DFT results

[HSE06] orthorhombic Au2CuAgIn4Te8 [Amm2, No. 38], ε_biax = +3% in the (001) plane, all other strains zero: calculated band gap = 0.18 eV